Computed values

| Crystal | System | Functional | Remark | Result |
|---|---|---|---|---|
| gas-phase reaction Nb(NtBu)(OtBu)3 → Nb(NtBu)(OH)(OtBu)2 + Me2C=CH2 | - | r²SCAN-D4//PBE0-D3(BJ) | not checked against measurements | ΔH‡ (298 K), one step 219.5 kJ/mol |
| the gas-phase reaction SiH2F2 → SiF2 + H2 | - | CCSD(T)//PBE0-D3(BJ) | the same calculation in ωB97M-V missed its lab check on main-group barriers | enthalpy of activation at 298 K for a single step 355.2 kJ/mol |
| gas-phase reaction SiH4 + H2O → SiH3(OH) + H2 | - | r²SCAN-D4//PBE0-D3(BJ) | not checked against measurements; the barrier from the reactants' complex may be much higher | single-step enthalpy barrier at 298 K from separated reactants 138.8 kJ/mol |
| the gas-phase reaction Zr(OMe)3(OEt) → ZrH(OMe)3 + MeCHO | - | ωB97M(2)//ωB97M-V | not checked against measurements; the saddle lies below the separated products | ΔH‡ (298 K), one step 202.6 kJ/mol |
| gas-phase reaction NbF5 + H2 → NbHF4 + HF | - | ωB97M(2)//PBE0-D3(BJ) | not checked against measurements; the saddle lies below the separated products | single-step enthalpy barrier at 298 K from separated reactants 152.7 kJ/mol |
| gas-phase reaction SiMe3(NHSiMe3) + HF → SiMe2F(NHSiMe3) + CH4 | - | PBE0-D3(BJ) | not checked against measurements; the barrier from the reactants' complex may be much higher | single-step enthalpy barrier at 298 K from separated reactants 118.3 kJ/mol; entropy of activation at 298 K and 1 bar (elementary step, from separated reactants) -156 J/(mol K) |
| the gas-phase reaction SiH3(NHtBu) → SiH2 + tBuNH2 | - | r²SCAN-D4//PBE0-D3(BJ) | not checked against measurements; the saddle lies below the separated products | ΔH‡ (298 K), one step 266.2 kJ/mol |
| ligand redistribution MoOF$_4$(g) + SiH$_2$Cl$_2$(g) → MoOClF$_3$(g) + SiH$_2$ClF(g) | - | r²SCAN-D4//ωB97X-D3(BJ) | not checked against measurements | ΔH‡(298 K) relative to separated reactants on the singlet surface 49.9 kJ/mol |
| gas-phase reaction Al(OiPr)3 + H2S → Al(OiPr)2(SH) + iPrOH | - | CCSD(T)//PBE0-D3(BJ) | not checked against measurements; the saddle lies below the separated products; the reactants first form a complex; the barrier from the reactants' complex may be much higher | single-step enthalpy barrier at 298 K from separated reactants -19.2 kJ/mol |
| the gas-phase reaction Ti(OMe)4 + H2O → Ti(OH)(OMe)3 + MeOH | - | ωB97M(2)//PBE0-D3(BJ) | not checked against measurements; the saddle lies below the separated products; the barrier from the reactants' complex may be much higher | single-step enthalpy barrier at 298 K from separated reactants 7.9 kJ/mol |
| the gas-phase reaction Si(nPr)Cl3 + HF → Si(nPr)FCl2 + HCl | - | PBE0-D3(BJ) | not checked against measurements; the barrier from the reactants' complex may be much higher | single-step enthalpy barrier at 298 K from separated reactants 110.9 kJ/mol; entropy of activation at 298 K and 1 bar (elementary step, from separated reactants) -146 J/(mol K) |
| protonolysis reaction TiF$_4$(g) + HCOOH(g) → Ti(HCOO)F$_3$(g) + HF(g) | - | CCSD(T)//ωB97X-D3(BJ) | the same calculation in ωB97M-V missed its lab check on activation energies; the saddle lies below the separated products; its basis overbinds saddles with such heavy atoms, so the barrier is probably too low | ΔH‡(298 K) relative to separated reactants on the singlet surface 16.4 kJ/mol |
| the gas-phase reaction ScCp3 + H2O → ScCp2(OH) + CpH | - | CCSD(T)//PBE0-D3(BJ) | not checked against measurements; the reactants first form a complex; the barrier from the reactants' complex may be much higher | single-step enthalpy barrier at 298 K from separated reactants -15.9 kJ/mol |
| gas-phase reaction TaEt5 + H2O → TaEt4(OH) + C2H6 | - | ωB97M-V//PBE0-D3(BJ) | not checked against measurements; the barrier from the reactants' complex may be much higher | single-step enthalpy barrier at 298 K from separated reactants 13.5 kJ/mol; Δ‡G (one step, 298 K, 1 bar, from separated reactants) 60 kJ/mol; Δ‡G (one step, 500 K, 1 bar, from separated reactants) 92 kJ/mol; Δ‡G (one step, 700 K, 1 bar, from separated reactants) 123 kJ/mol |
| gas-phase reaction Al(N(CH3)2)(C2H5)2 → AlH(N(CH3)2)(C2H5) + C2H4 | - | CCSD(T)//PBE0-D3(BJ) | the same calculation in ωB97M-V missed its lab check on main-group barriers | enthalpy of activation at 298 K for a single step 164.6 kJ/mol |
| gas-phase reaction InMe2(OiPr) + H2O → InMe(OH)(OiPr) + CH4 | - | ωB97M-V//PBE0-D3(BJ) | not checked against measurements; the barrier from the reactants' complex may be much higher | single-step enthalpy barrier at 298 K from separated reactants 58.0 kJ/mol; Δ‡G (one step, 298 K, 1 bar, from separated reactants) 104 kJ/mol; Δ‡G (one step, 500 K, 1 bar, from separated reactants) 136 kJ/mol; Δ‡G (one step, 700 K, 1 bar, from separated reactants) 168 kJ/mol |
| gas-phase reaction Se(OEt)2 → SeH(OEt) + MeCHO | - | CCSD(T)//PBE0-D3(BJ) | not checked against measurements | ΔH‡ (298 K), one step 185.4 kJ/mol |
| gas-phase reaction LaMe3 + NH3 → LaMe2(NH2) + CH4 | - | PBE0-D3(BJ) | not checked against measurements; the reactants first form a complex; the barrier from the reactants' complex may be much higher | single-step enthalpy barrier at 298 K from separated reactants -49.7 kJ/mol; entropy of activation at 298 K and 1 bar (elementary step, from separated reactants) -147 J/(mol K) |
| gas-phase reaction TaCl4(NEt2) → TaHCl4 + EtN=CHMe | - | r²SCAN-D4//PBE0-D3(BJ) | not checked against measurements; the saddle lies below the separated products | ΔH‡ (298 K), one step 174.1 kJ/mol |
| ligand redistribution Rh(CH$_2$CHCH$_2$)$_3$(g) + SiH(CH$_3$)$_3$(g) → RhH(CH$_2$CHCH$_2$)$_2$(g) + Si(CH$_2$CHCH$_2$)(CH$_3$)$_3$(g) | - | r²SCAN-D4//ωB97X-D3(BJ) | not checked against measurements | ΔH‡(298 K) relative to separated reactants on the singlet surface 126.9 kJ/mol |
| gas-phase reaction HCl + cyclo[OSiH2OSiH2] → HOSiH2OSiH2Cl | second reactant: a molecular model of a siloxane ring of two Si; surface modeled: silica | PW6B95-D3(BJ)//ωB97X-D3(BJ) | not checked against measurements; part of the path wasn't followed, so the barrier may be higher | ΔH‡(298 K) relative to separated reactants on the singlet surface 33.9 kJ/mol |
| gas-phase reaction SbH2(OiPr) → SbH2(OH) + propene | - | CCSD(T)//PBE0-D3(BJ) | not checked against measurements | ΔH‡ (298 K), one step 251.4 kJ/mol |
| homogeneous gas reaction BCl$_3$ + CH$_3$ → BCl$_2$ + CH$_3$Cl (abstraction route) | - | ωB97M-V//ωB97X-D3(BJ) | this method missed its lab check on activation energies; the saddle lies below the separated products | Δ‡H at 298 K (doublet PES, referenced to separated reactants) 147.1 kJ/mol |
| gas-phase reaction Sc(Me-amd)3 → Sc(CH3NC(CH2)NCH3)(Me-amd) + HMe-amd | HMe-amd: N,N'-dimethylacetamidine, Me-amd: N,N'-dimethylacetamidinate | optB88-vdW//PBE0-D3(BJ) | the same calculation in ωB97M-V missed its lab check on main-group barriers; the saddle lies below the separated products | enthalpy of activation at 298 K for a single step 148.8 kJ/mol |